Calculated properties

hexagonal Zr4P3Te [P-6m2] by r2SCAN => density 6.05 g/cm³, energy above competing phases 13 meV/atom, cohesive energy 5.85 eV/atom, states at Fermi level 0.35 per eV per atom
cubic PaCoGe [F-43m] by r2SCAN => density 10.56 g/cm³, cohesive energy 5.52 eV/atom
Sr6Ca2YO9 [P-31m] by r2SCAN+rVV10 => density 4.92 g/cm³, energy above competing phases 46 meV/atom, cohesive energy 5.65 eV/atom, states at Fermi level 0.14 per eV per atom
cubic ScZr3C4 [Pm-3m] by r2SCAN => density 5.87 g/cm³, energy above competing phases 55 meV/atom, cohesive energy 7.29 eV/atom, states at Fermi level 0.28 per eV per atom
hexagonal HfFe3 [P6_3/mmc] by r2SCAN => density 10.28 g/cm³, energy above competing phases 41 meV/atom, cohesive energy 5.24 eV/atom, states at Fermi level 0.47 per eV per atom
rhombohedral Hf6Al7 [R-3m] by r2SCAN => density 8.89 g/cm³, energy above competing phases -12 meV/atom, cohesive energy 5.40 eV/atom, states at Fermi level 0.39 per eV per atom
Zr4Al3C6 [P63/mmc] by r2SCAN => density 5.36 g/cm³, energy above competing phases -1 meV/atom, cohesive energy 6.83 eV/atom, states at Fermi level 0.07 per eV per atom
orthorhombic Gd3RuN4 [Pmmm] by r2SCAN => density 9.25 g/cm³, energy above competing phases 20 meV/atom, cohesive energy 6.00 eV/atom, states at Fermi level 0.30 per eV per atom
hexagonal KMgB4 [P6/mmm] by r2SCAN => density 2.53 g/cm³, energy above competing phases 262 meV/atom, cohesive energy 4.44 eV/atom, states at Fermi level 0.24 per eV per atom
rhombohedral CrRh3O6 [R3] by r2SCAN => density 7.32 g/cm³, energy above competing phases 18 meV/atom, cohesive energy 4.95 eV/atom
rhombohedral Mn2AlHf2N5 [R3m] by r2SCAN => density 7.86 g/cm³, energy above competing phases 25 meV/atom, cohesive energy 6.04 eV/atom
trigonal Co2AlGe2 [P3m1] by r2SCAN+rVV10 => density 7.40 g/cm³, energy above competing phases 39 meV/atom, cohesive energy 4.60 eV/atom, states at Fermi level 0.29 per eV per atom
orthorhombic BaMg2Bi2 [Pnma] by r2SCAN => density 5.95 g/cm³, energy above competing phases 47 meV/atom, cohesive energy 2.76 eV/atom [measured: BaMg2Bi2 (Al2CaSi2 type, P-3m1): density 5.95 g/cm³ (X-ray density)]
monoclinic PbSbSeSF [C2/m] by r2SCAN+rVV10 => density 6.37 g/cm³, energy above competing phases 26 meV/atom, cohesive energy 3.55 eV/atom
hexagonal Li3Zn2Sn4 [P6_3/mmc] by r2SCAN => density 5.34 g/cm³, energy above competing phases -12 meV/atom, cohesive energy 2.58 eV/atom, states at Fermi level 0.20 per eV per atom
WSi2 [F222], no spin by r2SCAN => density 9.92 g/cm³, cohesive energy 6.05 eV/atom, states at Fermi level 0.063 per eV per atom [measured: WSi2 (tetragonal, I4/mmm): density 9.87 g/cm³ (theoretical density)]
VMo4GeB2 [I4/mcm] by r2SCAN => density 8.79 g/cm³, energy above competing phases -12 meV/atom, cohesive energy 5.87 eV/atom, states at Fermi level 0.55 per eV per atom
MgCd2As2 [P-3m1] by r2SCAN+rVV10 => density 6.03 g/cm³, energy above competing phases 24 meV/atom, cohesive energy 2.46 eV/atom
trigonal Mn4FeGe3 [P-31m] by r2SCAN => density 7.39 g/cm³, energy above competing phases -6 meV/atom, cohesive energy 3.83 eV/atom, states at Fermi level 0.38 per eV per atom
tetragonal Li4Bi3 [I4/mmm] by vdW-DF3-opt2 => density 6.50 g/cm³, energy above competing phases 39 meV/atom, states at Fermi level 0.21 per eV per atom
orthorhombic SrBeI4 [Pnma] by r2SCAN+rVV10 => density 4.41 g/cm³, energy above competing phases 46 meV/atom, cohesive energy 3.17 eV/atom
tetragonal NaZn9Ga2 [I4_1/amd] by r2SCAN => density 6.50 g/cm³, energy above competing phases 56 meV/atom, cohesive energy 1.70 eV/atom, states at Fermi level 0.22 per eV per atom
tetragonal FeGa [P4/mmm] by r2SCAN => density 8.10 g/cm³, energy above competing phases 17 meV/atom, cohesive energy 3.85 eV/atom, states at Fermi level 0.21 per eV per atom
monoclinic Ti3WO8 [P2/m] by r2SCAN+U => density 5.87 g/cm³
orthorhombic Sb2O3 [Iba2], no spin by r2SCAN => density 5.56 g/cm³, cohesive energy 4.11 eV/atom [measured: Sb2O3 (phase not stated): cohesive energy 4.14 eV per atom (heats of formation); Sb2O3 (valentinite, Pccn): density 5.7 g/cm³]
MgNi3O4 [P4/mmm] by r2SCAN+U => density 5.98 g/cm³, energy above competing phases 6 meV/atom
tetragonal Ga2BiSb [I-42d] by r2SCAN+rVV10 => density 6.52 g/cm³, energy above competing phases 6 meV/atom, cohesive energy 2.95 eV/atom, states at Fermi level 0.00 per eV per atom
monoclinic ordered Hf0.25Zr0.5Ti0.25Pt [Cm] by r2SCAN => density 13.48 g/cm³, energy above competing phases 21 meV/atom, cohesive energy 6.78 eV/atom, states at Fermi level 0.44 per eV per atom
monoclinic Mg3GeSbN5 [P2_1] by r2SCAN+rVV10 => density 4.41 g/cm³, energy above competing phases 42 meV/atom, cohesive energy 4.27 eV/atom
tetragonal ordered MgSe0.5S0.5 [P-4m2] by r2SCAN => density 2.71 g/cm³, energy above competing phases 26 meV/atom, cohesive energy 3.77 eV/atom
monoclinic CsVWO6 [Cc], no spin by r2SCAN => density 5.83 g/cm³, cohesive energy 5.83 eV/atom
orthorhombic AgPdCrO4 [Pnma] by r2SCAN+U => density 7.26 g/cm³